Calculated properties

compound  symmetry  case  theory  remark  result
hexagonal AgGa3Al(10-10) surface  P6_3mc  7.7 Å film  GGA-PBEsol  -  near-Fermi-level density of states (DOS, window half-width ≈ 0.2 eV) 0.354 states/eV per atom
orthorhombic RuAl6  Cmcm  In dopant on an Al site (site 3 of 3), 1 in 24  HSE06  doubtful: it includes the strain energy of another functional's geometry  substitution energy E_sub 0.80 eV